| Formula | Space group | System | Method | Ionisation energy [eV] |
|---|---|---|---|---|
| BaNiF6 (11-20) | #166 | 7.3 Å thick | HISS+SOC | 11.55 |